O10SnTi4 (P-1); DFT (r2SCAN); elastic stiffness constant C24 -48.9 GPa; elastic stiffness constant C25 -1.7 GPa; elastic stiffness constant C26 -17.5 GPa; elastic stiffness constant C34 -42.3 GPa; elastic stiffness constant C35 -14.5 GPa; elastic stiffness constant C36 -10.9 GPa
Ba3MgSn2 (Ibam); DFT (r2SCAN); elastic stiffness constant C11 28.5 GPa; elastic stiffness constant C12 21.5 GPa; elastic stiffness constant C13 9.4 GPa; elastic stiffness constant C22 37.6 GPa; elastic stiffness constant C23 20.7 GPa; elastic stiffness constant C33 41.4 GPa
Ba6PdS5 (C2/m); r2SCAN+rVV10; elastic stiffness constant C46 10.9 GPa
C24H24N4O4Si (P-1); r2SCAN+rVV10; elastic stiffness constant C44 9.4 GPa; elastic stiffness constant C55 6.8 GPa; elastic stiffness constant C66 3.5 GPa; elastic stiffness constant C14 0.5 GPa; elastic stiffness constant C15 -1.2 GPa; elastic stiffness constant C16 -1.6 GPa
Mn2Fe2Co2GaAl (P-4m2); DFT (r2SCAN); elastic stiffness constant C11 288 GPa; elastic stiffness constant C12 12.4 GPa; elastic stiffness constant C13 88.7 GPa; elastic stiffness constant C33 212 GPa; elastic stiffness constant C44 139 GPa; elastic stiffness constant C66 62.5 GPa
GeO8P2Pb (C2/c); DFT (r2SCAN); elastic stiffness constant C11 98.1 GPa; elastic stiffness constant C12 61.1 GPa; elastic stiffness constant C13 27.3 GPa; elastic stiffness constant C22 237 GPa; elastic stiffness constant C23 73.8 GPa; elastic stiffness constant C33 143 GPa
selenospinel CuRh2Se4; DFT (r2SCAN); elastic stiffness constant C11 146 GPa; elastic stiffness constant C12 77.7 GPa; elastic stiffness constant C44 20.3 GPa
Al5CuY6 (Cmmm); DFT (r2SCAN); elastic stiffness constant C44 64.8 GPa; elastic stiffness constant C55 67.2 GPa; elastic stiffness constant C66 9.3 GPa
Co5Al (Cmmm); DFT (r2SCAN); elastic stiffness constant C44 57.9 GPa; elastic stiffness constant C55 160 GPa; elastic stiffness constant C66 156 GPa
Sc2Pd3Cu2 (C2/m); DFT (r2SCAN); elastic stiffness constant C11 204 GPa; elastic stiffness constant C12 103 GPa; elastic stiffness constant C13 90.9 GPa; elastic stiffness constant C22 167 GPa; elastic stiffness constant C23 121 GPa; elastic stiffness constant C33 177 GPa
LuTa7O19 (P-6c2); DFT (r2SCAN); elastic stiffness constant C11 293 GPa; elastic stiffness constant C12 236 GPa; elastic stiffness constant C13 97.6 GPa; elastic stiffness constant C33 375 GPa; elastic stiffness constant C44 74.9 GPa
BiSe2 (C2/m); r2SCAN+rVV10; elastic stiffness constant C46 -3.7 GPa